the reaction HN(CH3)2* → N(CH3)2* + H* on Mo(321) was studied in harmonic transition-state theory on RPBE//rev-vdW-DF2, where its log10 of the forward rate constant in s⁻¹ (200 °C) equals 5.8, its log10 of the forward rate constant in s⁻¹ (300 °C) equals 7.0, its log10 of the forward rate constant in s⁻¹ (400 °C) equals 7.9, its log10 of the backward rate constant in s⁻¹ (300 °C, per site at unit coverages) equals -3.5 and its log10 of the reaction probability per collision from the gas (300 °C) equals -4.0.

Within harmonic transition-state theory on optB88-vdW//rev-vdW-DF2, the reaction cyclo[C(CH2CH3)CH2CH2CHCH]* → EtCpH* + H* on Ru(0001) (EtCpH: 1-ethylcyclopentadiene) (remark: the same calculation in rev-vdW-DF2 missed its lab check on barriers) is found to have a log10 of the forward rate constant in s⁻¹ (200 °C) of 9.3, a log10 of the forward rate constant in s⁻¹ (300 °C) of 10.0, a log10 of the forward rate constant in s⁻¹ (400 °C) of 10.6 and a log10 of the backward rate constant in s⁻¹ (300 °C, per site at unit coverages) of 6.0.